We ran vdW-DF-cx on Rb2PdAgF6 (Fm-3m) and found that its average DOS within approximately ±0.2 eV of the Fermi level is 0.382 states/eV per atom.
When Ge5Pb3 (P3m1, #156) (on the lattice of Sn3Ge5) is calculated with PBE, the average DOS within approximately ±0.2 eV of the Fermi level is 0.139 states/eV per atom.